Simulation summary

formula; symmetry; theory; result
La2AgSi3; P-6m2; PET-OMat-S (machine-learned potential); bulk modulus B 76 GPa
Mg2HgZnSe4; Pmm2; PBEsol; CBM effective mass 0.11 m0